DFT results

crystal & space group & case & experiment & theory & result \\
\hline
Mo$_{3}$W & Fm$\bar{3}$m & - & - & LDA & formation energy 0.0 eV per atom \\
Bi$_{2}$Ca$_{2}$Se$_{5}$ & P$\bar{3}$m1 & - & - & r²SCAN & volume 29 Å³ per atom \\
AuCa$_{2}$Ga$_{7}$ & P4mm & - & - & r²SCAN & magnetic moment 0.0 μB per atom \\
Al$_{24}$RuTi$_{7}$ & P4/mmm & - & - & r²SCAN & shear modulus 97 GPa; Young's modulus 228 GPa \\
Br$_{4}$CdIn$_{2}$ & Pbam & - & - & HSEsol & volume 32 Å³ per atom \\
Cr$_{2}$O$_{6}$Te & P4$_{2}$/mnm & (110) slab & - & r²SCAN & surface energy 1.2 J/m² \\
NbO$_{5}$V & P4/nmm & - & - & HSE06 & calculated band gap 3.1 eV \\
Ca$_{2}$Na$_{3}$S$_{6}$Sb & C2/m & - & - & r²SCAN & volume 22 Å³ per atom \\
In$_{7}$Te$_{10}$ & R32 & - & - & DD-RSH-CAM with spin-orbit coupling & calculated excess of the least direct gap over the band gap by DD-RSH-CAM 0.00 eV \\
Ge$_{3}$Mo$_{5}$ & I4/mcm & - & - & r²SCAN & density 9.63 g/cm³; energy above competing phases 47 meV/atom; cohesive energy 5.07 eV/atom; states at Fermi level 0.53 per eV per atom \\
Hg$_{5}$STe$_{4}$ & I$\bar{4}$ & face: (1 3 6) & - & r2SCAN+rVV10 & mean surface energy of the equilibrium shape 0.27 J/m²; share of the equilibrium shape on its main form of face 59 %; flatness of the equilibrium shape 1; elongation of the equilibrium shape 1.091; sphericity of the equilibrium shape 0.92; formation energy of a 5 nm particle -0.088 eV per atom \\
BaOTeZn & Cmcm & - & - & r2SCAN+rVV10 & shear modulus 31 GPa; Young's modulus 78 GPa \\
MgBe4Te5 & P3m1 & - & - & r2SCAN+rVV10 & bulk modulus 54 GPa \\
F$_{9}$Nb$_{3}$Rb$_{2}$ & C2/m & - & - & DD-r2SCANH with spin-orbit coupling & excess of the least direct gap over the band gap by DD-r2SCANH 0.00 eV \\
Co$_{16}$Si$_{7}$Ta$_{6}$ G phase & - & - & - & r²SCAN & bulk modulus 244 GPa \\
GaHf & Pbcm & (101) slab & - & r²SCAN & work function 4.2 eV \\
Al$_{7}$BN$_{8}$ & Cm & Be$_{\mathrm{i}}$ defect & - & the study of a defect (r2SCAN, against HSE06's band edges) & defect's formation energy in mid-gap, under the growth that favours it 1.33 eV; interstitial's formation energy in mid-gap, from its element 1.09 eV \\
O$_{4}$RuSr & I4$_{1}$/a & - & - & r²SCAN & largest atomic moment 0.80 μB; magnetisation 0.00 T; lead of parallel spins over the best other order -9 meV per magnetic atom \\
Cd$_{24}$GeHg$_{7}$Se$_{32}$ & P$\bar{4}$3m & no spin & - & r2SCAN+rVV10 & volume 29 Å³ per atom \\
hexagonal LiSbZn & - & - & density = 5.222 g/cm³ (GaGeLi type) & HSE06 & calculated least direct gap 0.94 eV; density 5.26 g/cm³; energy above competing phases -47 meV/atom \\
Ba3MoN3 & R-3 & (2-1-13) surface & - & r²SCAN & surface energy 0.5 J/m² \\
HgMg$_{2}$Se$_{3}$ & Cc & - & - & HSE06 & calculated band gap 2.2 eV \\
TcU$_{2}$ & Fmmm & - & - & r2SCAN+rVV10 & formation energy -0.1 eV per atom \\
BGe$_{3}$Nb$_{5}$ & P6$_{3}$/mcm & (0001) slab & - & the study of adsorption in HSE06 (starting from r2SCAN's structures) & adsorption energy of N by HSE06 -1.71 eV \\